Computed values

| compound | space group | system | method | remark | surface energy γ [J m⁻²] |
|---|---|---|---|---|---|
| GaInSb2 | P3m1 | (11-20) facet, 8.9 Å thick | r2SCAN meta-GGA | doubtful: it includes the strain energy of another functional's geometry | 0.39 |